{"compound": "AlP", "space_group": "P42/mnm", "system": "compare: structure", "method": "LDA against the same structure relaxed again", "LDA energy relative to the lower-energy structure reported for its trial [meV atom⁻¹]": 74}